r2SCAN ΔSCF on r2SCAN+rVV10 geometries gives a surface Ti atom (bonded to 8 Si, and to C of the adsorbate; 0.1 Å above the adsorbate-free surface's top heavy atom) beside intact adsorbed MgCp2 on pristine C54 TiSi2(001) (coverage 0.64 per nm²) (remark: its lab check passed, but had no case like this; the thin slab distorts; the surface is metastable, as it has a lower form; partly dissociated, with a bond stretched by over 18%; its calibration, in a metal, may not carry over) a core-level Ti 2p3/2 binding energy (from the Fermi level, calibrated to one measured line) of 454.08 eV.
RPBE ΔSCF on r2SCAN+rVV10 geometries predicts that a Ti atom (bonded to 4 Cl, and to Ru of the surface) of intact adsorbed TiCl4 on bare Ru(0001) (coverage 0.99 per nm²) (remark: its lab check passed, but had no case like this; its calibration, in a metal, may not carry over; less sure for a transition metal in a compound) has a core-level Ti 2p3/2 binding energy (from the Fermi level, calibrated to one measured line) of 454.54 eV.
PBEsol ΔSCF on r2SCAN geometries gives a Ti atom (bonded to 5 N at 2.02 to 2.16 Å and 1 F at 2.23 Å; bonded to the added F; in the electrode's outer plane against the amorphous SiO2) at F on O's site (2.1 Å into the amorphous SiO2 from the electrode's outer plane) in a stack of a-HfO2/a-SiO2 MIM structure (TiN(001) electrodes, added O dose of 1.7 × 10¹⁴ atoms/cm²) (remark: atoms' shifts narrowly missed their lab check; one small model of the interface) a core-level Ti 2p3/2 binding energy (from the Fermi level, calibrated to one measured line) of 455.78 eV, a core-level Ti 2p binding-energy shift (relative to the mean line inside the electrode without the defect) of 0.21 eV, an initial-state part of the Ti 2p shift (relative to the mean line inside the electrode without the defect) of 0.28 eV and a final-state (screening) part of the Ti 2p shift (relative to the mean line inside the electrode without the defect) of -0.07 eV.
HSE06 ΔSCF on r2SCAN+rVV10 geometries predicts that a surface Ti atom (bonded to 5 O, and to Cl of the adsorbate; 1.4 Å below the adsorbate-free surface's top heavy atom; one of 3 alike) beside the adsorbed product of the step HfCl4 → HfCl3* + Cl* on clean (110) face of TiO2 in the rutile structure (coverage 0.87 per nm²) (remark: its lab check passed, but had no case like this; its calibration, in a metal, may not carry over; the product may have lower forms; less sure, as electrons probably drifted into a level that the hole pulls down; less sure for a transition metal in a compound) has a core-level Ti 2p3/2 binding energy (from the vacuum level of the adsorbate-free surface, calibrated to one measured line) of 464.24 eV.
r2SCAN ΔSCF on r2SCAN+rVV10 geometries predicts that a surface Ti atom (bonded to 5 N, and to F of the adsorbate; 0.1 Å above the adsorbate-free surface's top heavy atom) beside reacted HF (split into F (on Ti) and H (on Ti)) on bare TiN(100) (coverage 0.86 per nm²) (remark: its lab check passed, but had no case like this; its calibration, in a metal, may not carry over; other products may be lower) has a core-level Ti 2p3/2 binding energy (from the Fermi level, calibrated to one measured line) of 455.66 eV.
PBEsol ΔSCF on r2SCAN geometries gives a Ti atom (bonded to 1 O at 1.78 Å and 5 N at 2.08 to 2.38 Å; bonded to the added O; 0.3 Å outside the electrode's outer plane) at interstitial O (2.0 Å into the amorphous SiO2 from the electrode's outer plane) in a stack of a-SiO2 between two TiN(001) contacts (1.7 extra O/nm²) (remark: atoms' shifts narrowly missed their lab check; one small model of the interface) a core-level Ti 2p3/2 binding energy (from the Fermi level, calibrated to one measured line) of 456.35 eV, a core-level Ti 2p binding-energy shift (relative to the mean line inside the electrode without the defect) of 0.80 eV, an initial-state part of the Ti 2p shift (relative to the mean line inside the electrode without the defect) of 0.55 eV and a final-state (screening) part of the Ti 2p shift (relative to the mean line inside the electrode without the defect) of 0.25 eV.
HSE06 ΔSCF on r2SCAN+rVV10 geometries predicts that a Ti atom (bonded to 4 F, and to 2 O of the surface) of intact adsorbed TiF4 on amorphous SiO2 surface at a coverage of 4.1 OH per nm² (coverage 0.69 per nm²) (remark: its lab check passed, but had no case like this; one small patch, and a learned potential made the glass; the surface is metastable, as it has a lower form; its calibration, in a metal, may not carry over; less sure, as electrons probably drifted into a level that the hole pulls down; less sure for a transition metal in a compound) has a core-level Ti 2p3/2 binding energy (from the vacuum level of the adsorbate-free surface, calibrated to one measured line) of 465.86 eV.
HSE06 ΔSCF predicts that an added Ti atom (bonded to 6 O at 1.88 to 2.39 Å; at the interface) at Ti on Hf's site (charge -1; spin moment 1 μB; at the interface) in a stack of amorphous HfO2 on an amorphous SiO2 substrate (remark: atoms' shifts narrowly missed their lab check; one small model of the interface; the mean of any spin-split line; includes a wider rearrangement of the stack) has a core-level Ti 2p3/2 binding energy (from the valence band maximum of amorphous HfO2, calibrated to one measured line) of 454.26 eV.
LAK ΔSCF on r2SCAN geometries gives a Ti atom (bonded to 3 N at 2.06 to 2.08 Å and 3 O at 2.12 to 2.33 Å; in the electrode's outer plane that the polarization points away from) in a stack of o-phase Hf0.5Zr0.5O2 MIM stack (TiN(111) electrodes, O excess of 5.6 atoms nm⁻²) (remark: atoms' shifts narrowly missed their lab check; one small model of the interface; the oxide has a head-to-head domain wall) a core-level Ti 2p3/2 binding energy (from the Fermi level, calibrated to one measured line) of 454.96 eV and a core-level Ti 2p binding-energy shift (relative to the mean line inside the electrode) of -0.06 eV.
r2SCAN ΔSCF predicts that a Ti atom (bonded to 5 N at 1.99 to 2.25 Å and 1 O at 2.06 Å; bonded to the added N; in the electrode's outer plane) at interstitial N (1.2 Å outside the electrode's outer plane) in a stack of amorphous HfO2 between TiN(001) electrodes with 5.2 more O per nm² (remark: atoms' shifts narrowly missed their lab check; one small model of the interface; the stack has a lower, rebuilt form; includes a wider rearrangement of the stack) has a core-level Ti 2p3/2 binding energy (from the Fermi level, calibrated to one measured line) of 455.73 eV and a core-level Ti 2p binding-energy shift (relative to the mean line inside the electrode without the defect) of 0.67 eV.
LAK ΔSCF on r2SCAN geometries predicts that a Ti atom (bonded to 2 O at 1.92 to 2.00 Å and 4 N at 2.10 to 2.29 Å; 0.6 Å outside the electrode's outer plane) in a stack of a-ZrO2 between two TiN(001) contacts (5.2 extra O/nm²) (remark: atoms' shifts narrowly missed their lab check; one small model of the interface) has a core-level Ti 2p3/2 binding energy (from the Fermi level, calibrated to one measured line) of 456.24 eV and a core-level Ti 2p binding-energy shift (relative to the mean line inside the electrode) of 1.28 eV.